Computed values

CdZn₃Se₂S₂ (P-4m2) was studied in HSE06, where its magnetic moment per atom equals 0.00 Bohr magnetons per atom.